With PBEsol on HSE06 geometries, we obtain for a Be–F defect pair (Be_Ga–F_i) in wurtzite GaN in P63mc (charge -1, spin 1/2, about Cs symmetry, nucleus: Ga with 4 N at 1.92 to 1.96 Å, 1.92 Å from the atom with the most spin, mean of 2 alike) a ⁶⁹Ga nuclear quadrupole coupling eQV_zz/h of 18.5 MHz and a N↑ − N↓ in the atom's Voronoi cell of -0.003 electrons.